First-principles data

We ran r²SCANh on ZrTi7Nb8Sb8O48 in P1 and found that its magnetic moment is 0.00 μB per atom.